formula & symmetry & case & experiment & method & computed band gap [eV] \\
\hline
CaAl$_{4}$As$_{4}$Se & No. 160 & - & - & TASK & 2.36 \\
SrAuH$_{3}$ & No. 160 & - & - & r2SCAN+rVV10 & 1.01 \\
Sn2PtSSe5 & P3m1 & at 6 GPa & - & LDA (VWN) & 0.00 \\
ordered MgIn$_{0.5}$Ga$_{0.5}$ & No. 123 & - & - & HSE & 0.00 \\
Bi$_{2}$Si$_{2}$O$_{7}$ & No. 12 & - & - & mBEEF & 2.75 \\
Zn$_{3}$SiGe$_{2}$P$_{6}$ & No. 5 & - & - & vdW-DF-C09 & 0.33 \\
RbMnSe$_{2}$ & No. 119 & - & - & HSE & 0.00 \\
Al$_{5}$N$_{2}$P$_{2}$As & No. 160 & -3% uniaxial strain along [1-100] & - & DFT-LDA & 0.00 \\
Nb$_{2}$VAu$_{2}$ & No. 139 & - & - & DFT-LDA & 0.00 \\
CsLiCdTe$_{2}$ & No. 119 & - & - & HSE & 2.39 \\
HfPtCuZn & No. 216 & - & - & HSE & 0.00 \\
InAl$_{2}$P$_{3}$ & No. 119 & +3% uniaxial strain along [001], other dimensions held & - & WC & 1.41 \\
WTe$_{3}$Se$_{8}$ & No. 166 & at 1 GPa & - & r2SCAN+SOC & 0.00 \\
Ir$_{2}$B & No. 58 & - & - & HSE & 0.00 \\
MgHgZn$_{2}$Te$_{4}$ & No. 156 & - & - & HSE & 1.30 \\
gamma-TiAl & - & - & TiAl (phase not stated): band gap = 0 eV (metallic, no gap) & AM05 & 0.00 \\